Formula  Case  Theory  Remark  Quadrupole coupling C_Q of ¹⁷O [MHz]
amorphous InGaZnO4 of low density (5.53 g/cm³)  O atom (bonded to 1 In, 1 Ga and 1 Zn at 1.87 to 2.01 Å), defect-free, quenched sample 4  LAK on r2SCAN geometries  such values missed their lab check; a learned potential made the glass  5.19